First-principles data

6-fold site of α-AlF3(01-12), reaction Al* + 3 F* + Ga(NMe2)3(g) → Al vacancy + AlF2(NMe2)(g) + GaF(NMe2)2(g) at a top Al atom (originally bonded to 6 F), in-plane supercell area: 1.92 nm2 | r2SCAN+rVV10 (remark: this method missed its lab check on which materials etch) | overall reaction energy per atom removed 5.92 eV
clean (110) face of GaSb, neutral Bi atom on Sb's site, 1.58 nm² simulation cell | HSE06-D3(BJ)//r2SCAN+rVV10 (remark: r2SCAN+rVV10 missed its lab check) | surface segregation energy from the 6th atomic layer, negative if favorable -0.30 eV | segregation energy from the 6th to the 2nd atomic layer, negative if favorable -0.02 eV | subsurface segregation energy from layer 6 to layer 3, negative if favored -0.03 eV | segregation energy from the sixth to the fourth atomic layer, negative if favourable -0.01 eV
hexafluorobutadiene adsorbed on Si0.5Ge0.5(100), with OH on each dimer's Si and H on its Ge, on alternate sides of the row, coverage 0.82 per nm², reacted: 1 of its C on 1 Ge, 1 of its C on 1 Si, inserted into a surface bond, and in the surface 1 Ge-Si bond opened | ωB97M-V//r2SCAN+rVV10 (remark: not checked against measurements; one random arrangement of the alloy; other products may be lower) | reactive adsorption energy relative to the gas-phase molecule (negative = exothermic) -1.55 eV
Mn at the Σ3 (110) twist grain boundary in bcc Mo, substituting for Mo, 2.37 solute atoms per nm² | PBEsol + Landauer transport (remark: the same calculation in r2SCAN missed its lab check on pure metals' clean boundaries; the functionals differ widely on the added resistance; what a magnetic solute adds depends strongly on the functional; the functionals differ on the solute's moment; may not be converged) | spin-resolved specific resistance (spin up) 1.66 fΩ m² | spin-down channel area-specific resistance 1.65 fΩ m²
magnesia (Fm-3m, cubic), point defect Tc_Mg, charge +1, spin 1, about D4h symmetry, nucleus: Mg with 6 O at 2.07 to 2.14 Å, 3.02 Å from the atom with the most spin, mean of 8 alike | DD-PBE0 on HSE06 geometries | magnesium-25 quadrupole coupling constant eQV_zz/h -1.39 MHz | N↑ − N↓ in the atom's Voronoi cell 0.001 electrons
fluorinated monoclinic HfO2(-111), with 18.3 F per nm², ligand transfer F* + B(OCH3)3 → OCH3* + BF(OCH3)2, which hands OCH3 to a top Hf atom (originally bonded to 5 F and 3 O), 1.31 nm² cell | HSE06-D3(BJ)//r2SCAN+rVV10 (remark: not checked against measurements; the starting site has a lower form; the surface is metastable, as it has a lower form) | pre-reaction adsorption energy, negative for a bound state -0.90 eV | overall reaction energy for the lowest-energy surface structure found, separated reactants to separated products -0.42 eV
dissociation step O2(a) → 2 O(a) over Ru(0001) with an adlayer of 5.9 CO per nm², periodic surface cell of 1.02 square nanometres | rev-vdW-DF2 (remark: not checked against measurements; an adsorbed state may be short-lived) | reaction energy with each species adsorbed separately -3.57 eV
Ni at the coincidence interface of Rh(111) with Si-terminated 3C-SiC(111), one solute atom per 0.75 nm², matched at 4:3 surface cells, rotated by 30°, SiC strained by 0.7% and 0.7% | r²SCAN (remark: not checked against measurements; an idealized interface, with no sites tried inside the SiC; the conductor would break within itself first; includes a transfer of charge that parted faces wouldn't have) | fracture-surface segregation energy of a solute from a substitutional site in bulk Rh to the SiC fracture surface, negative if bound 0.04 eV